With r²SCAN, we obtain for ordered Mg$_{0.625}$Zn$_{0.375}$O (space group P4/mmm) an energy of formation of -2.44 eV/atom.
Calculations on lutetium silver tantalum oxide (Lu$_{11}$AgTa$_{4}$O$_{28}$) (space group P1) (without spin polarization) with r²SCANh yield a density of 9.58 g/cm³.
With r²SCAN+rVV10, we obtain for Mg2Sn2As3P (space group C2) a volume of 26.7 Å³/atom.
Calculations on the (101) face of barium platinum hydride (Ba$_{2}$PtH$_{4}$) (space group I4/mmm) with r²SCAN+rVV10 yield a surface energy of 0.68 J/m2.